First-principles data

Calculations on a surface Ru atom (bonded to 9 Ru, and to N of the adsorbate; 0.1 Å above the adsorbate-free surface's top heavy atom; one of 2 alike) beside intact adsorbed Zr(NMe2)4 on bare Ru(0001) (coverage 0.99 per nm²) with RPBE ΔSCF on r2SCAN+rVV10 geometries (remark: its lab check passed, but had no case like this) yield a Ru 3d5/2 core-level binding energy relative to EF (calibrated against one experimental peak) of 279.79 eV and a Ru 3d5/2 relative binding energy (substrate line set to zero) of -0.20 eV.